Calculated properties

dilanthanum triselenide (Pnma) was studied in r²SCAN+rVV10, where its ΔEf equals -2.36 eV atom⁻¹. In experiments on La2Se3 (cubic, I-43d), the formation enthalpy is -933 kJ/mol, or -1.934 eV/atom (298 K).
Within DFT (r2SCAN), BaLaPt2Si6 (P4mm) is found to have a ΔEf of -0.77 eV atom⁻¹.